At the SOGGA level, the (10-10) surface of RhCo3Pt2 (P-3m1) (9.2 Å film) shows a work function of 4.95 eV.
According to TM, a neutral Ta-on-In antisite defect in manganese indium tantalum oxide (Mn$_2$InTaO$_6$) (R3) (pure-element reservoirs, 40-atom supercell) (remark: doubtful: it includes the strain energy of another functional's geometry) has a formation energy of 3.87 eV.
At the SCAN+rVV10 level, the (11-20) surface of Li2BaCaP2 (P-3m1) (11.0 Å film) shows an electron affinity of 2.13 eV.
According to MACE-MPA-0 (machine-learned potential), ordered In$_{0.875}$Ga$_{0.125}$S (Pm) has a bulk modulus of 16 GPa.
At the HSE level, a neutral O vacancy (site 5 of 6) in SrBiNO$_5$ (P1) (32-atom host supercell) shows a largest shift of a host atom of 0.233 Å.
According to r²SCAN, a (100)-oriented surface of ordered CdS$_{0.2}$Se$_{0.8}$ (I$\bar{4}$) (14.3 Å thick) has an ionization energy of 5.83 eV.
According to r²SCAN, a (101)-oriented surface of lanthanum nickel aluminum germanide (La$_2$NiAl$_4$Ge$_2$) (I4/mmm) (8.3 Å thick) has a mean distance to the nearest neighbour of 2.630 Å, a distance between the film's outermost nuclei of 7.298 Å and a shortest distance between two atoms of 2.350 Å.
According to r²SCAN, a (110)-oriented surface of NbRu$_2$Al intermetallic (P4/mmm) (4.4 Å thick) has a work function of 4.62 eV.
According to MS-B86bl, a (11$\bar{2}$0)-oriented surface of titanium tantalum gallium carbide (Ti$_3$TaGa$_2$C$_2$) (P3m1) (7.6 Å thick) (remark: doubtful: it includes the strain energy of another functional's geometry) has a surface energy of 2.56 J/m².
According to r²SCAN, ordered Hf$_2$Zr$_{1.5}$Ti$_{1.5}$Cu (R$\bar{3}$m) has a density of states within about 0.4 eV of the Fermi level of 1.240 states/eV per atom.
According to PBEsol+U, a Fe atom occupying a Mn lattice site in lanthanum manganese fluoride (LaMnF$_5$) (C2/c) (site fraction 1/4) (remark: not the ground state) has a net spin moment of the cell of 19 μB and a largest spin moment on one atom of 4.696 μB.
At the r²SCAN level, In substituting for Ge in Mg3Ge2 (P43212) (1 in 16) shows a density of states within about 0.4 eV of the Fermi level of 0.259 states/eV per atom.
At the SOGGA level, a neutral native I interstitial in thallium indium iodide (Tl$_3$In$_2$I$_5$) (C2/m) (30-atom host supercell) shows a calculated widest gap near the Fermi level of 1.633 eV and a calculated gap between filled and empty levels of 0.000 eV.
According to HSE, a neutral C vacancy in ScMnFe2C (P4/mmm) (40-atom cell) has a density of states within about 0.4 eV of the Fermi level of 0.362 states/eV per atom, a spin polarisation near the Fermi level of -16.16 %, a net spin moment of the cell of 34.53 μB and a largest spin moment on one atom of 3.510 μB.
At the r²SCAN level, a (110)-oriented surface of ordered LaAs$_{0.5}$Sb$_{0.5}$ (P4/mmm) (15.7 Å thick) shows a work function of 3.93 eV.
At the r²SCAN level, Mg3ZnCd2S4Se2 (P1) shows a mean distance from Zn to its 4 nearest neighbours of 2.380 Å.
At the GGA-PBEsol level, the (100) surface of ScInCrF6 (C2) (11.6 Å film) shows a largest spin moment on one atom of 3.145 μB.
At the r²SCAN level, a (110)-oriented surface of RuIr intermetallic (I4$_1$/amd) (8.1 Å thick) shows a calculated band gap of 0.00 eV.
According to HSE, a (010)-oriented surface of gold indium antimonide (Au$_3$In$_2$Sb) (Cmcm) (7.4 Å thick) has a calculated band gap of 0.00 eV.
According to GGA-PBEsol, CsRbAuP (Ama2) has a volume of 32.0 Å³ per atom.
At the r²SCAN level, a slab cut parallel to the (11$\bar{2}$0) plane of vanadium iridium carbide (V$_2$IrC) (about 7 Å thick, orientation given in the ordered crystal's axes, with copper in place of the outermost iridium) shows a work function of 3.89 eV.
According to GGA-PBEsol, Ta substituting for Co in D019 MoCo3 (P63/mmc) (1 in 18) has a lattice constant a of 5.081 Å, a lattice constant c of 4.092 Å, a mean distance from the doped site to its 12 nearest neighbours of 2.588 Å and a change in volume per atom of 3.223 %.
According to HSE, a (001)-oriented surface of MoCoNi$_2$ intermetallic (Cmcm) (4.1 Å thick) has a work function of 5.05 eV.
At the optB88-vdW level, a neutral native W interstitial in Ta$_2$W$_3$S$_5$Se$_5$ (Cm) (pure-element reservoirs, 30-atom supercell) (remark: doubtful: it includes the strain energy of another functional's geometry) shows a formation energy of 1.66 eV.